DFT results

r²SCAN predicts that Ba3 Cl2 Dy2 O5 [I4/mmm, tetragonal] has a self-trapped hole level depth of 1.88 eV and a hole self-trapping energy of 0.59 eV.
r²SCAN gives As1 Ho1 O4 [I4$_1$/amd, tetragonal] a self-trapped hole level depth of 1.86 eV and a hole self-trapping energy of 0.61 eV.